1. Ba2LaAg6 in P6/mmm: HSE12s electronic DOS in a window of about ±0.2 eV centered on the Fermi energy 0.529 states/eV per atom
2. BiSbGe2O7 in C2, no. 5: DFT-r2SCAN directionally averaged hole effective mass (harmonic mean) 1.439 m₀
3. Na2AlScSe4 in P2/m: DFT-PBEsol V/N 22 Å³ per atom
4. MgCd2Zn4Te7 in R3m, no. 160, neutral Mg_i, 42-atom cell, from the pure elements: DFT-PBEsol energy of formation 1.0 eV
5. Cs2InBiI6 in R-3, Sn substituting for Bi, 1 in 4: DFT (LDA) theoretical maximum gap around the Fermi energy 0.431 eV, theoretical energy of the lowest unoccupied state relative to the highest occupied state 0.000 eV
6. SnW2MoS8 in P-6m2, no. 187: r²SCAN+D3(BJ) theoretical energy of the lowest unoccupied state relative to the highest occupied state 0.122 eV
7. Nb2RhAl3(10-10) slab in P6_3/mmc, no. 194, 13.5 Å film: HSE12 theoretical Eg 0.0 eV
8. ZrHf2Se3S3 in Cm: r²SCAN+D3(BJ) crystallographic density Dx 6.025 g/cm3, mean distance to the closest neighbouring atom 2.575 Å, a 6.400 Å, unit cell dimension b 11.09 Å, lattice constant c 6.069 Å, β angle of the conventional unit cell 90.68 deg
9. YCo3Ga2 in P6/mmm, no. 191, neutral Ga_i, 36-atom cell, from the pure elements: DFT-PBEsol energy of formation 0.9 eV
10. AgZnInS3 in P1: DFT-r2SCAN V/N 23 Å³ per atom
11. Sr4Te3 in R-3m, no. 166: DFT-r2SCAN heat of formation -1.7 eV/atom
12. Ba4Hg2AsP3 in Cm: DFT-r2SCAN V/N 31 Å³ per atom
13. Sr2CeO4(100) slab in Pbam, no. 55, 15.2 Å film: r²SCAN+D3(BJ) ionization energy 5.1 eV
14. IrNi in I41/amd: DFT-PBEsol V/N 12 Å³ per atom
15. Cu3AsS4 in I-42m, no. 121: r²SCAN+D3(BJ)-ATM electronic DOS in a window of about ±0.4 eV centered on the Fermi energy 0.165 states/eV per atom
16. Zr2MoFe3 in R-3m: N12 electronic DOS in a window of about ±0.4 eV centered on the Fermi energy 1.116 states/eV per atom, largest on-site spin moment 1.575 μ_B
17. CsCl-type NpAs(110) slab in Pm-3m, no. 221, 12.1 Å film: MS-PBEl net magnetic moment μ 2.0 μB per atom
18. PtAu5Ag4(101) slab in P4/mmm, no. 123, 11.3 Å film: DFT-HSE06 electron work function 4.6 eV
19. Nb2IrPd in P4/mmm: PET-MAD-S 1.6 (machine-learned potential) heat of formation -0.4 eV/atom
20. BaCoO2(10-10) slab in P3_121, no. 152, 6.6 Å film: DFT-HSE06 ionization energy 4.4 eV
21. Hf2Se3Te in Pm, sheet, 2 layers: DFT-PBEsol (remark: doubtful) electron work function 5.0 eV
22. In3Ga3As4Sb2 in Pm, no. 6, neutral Va_As (site 3 of 4), 24-atom cell: r²SCAN+D3(BJ)-ATM theoretical energy of the lowest unoccupied state relative to the highest occupied state 0.000 eV
23. ScSbO4 in P2_1/c, no. 14: DFT-HSE06 a 5.695 Å, unit cell dimension b 4.726 Å, lattice constant c 5.644 Å, crystallographic density Dx 5.431 g/cm3, mean distance to the closest neighbouring atom 1.985 Å, β angle of the conventional unit cell 111.7 deg
24. Co2NiAl in P4/mmm, no. 123: AM05 electronic DOS in a window of about ±0.4 eV centered on the Fermi energy 1.240 states/eV per atom, degree of spin polarisation around EF -58.20 %, largest on-site spin moment 1.226 μ_B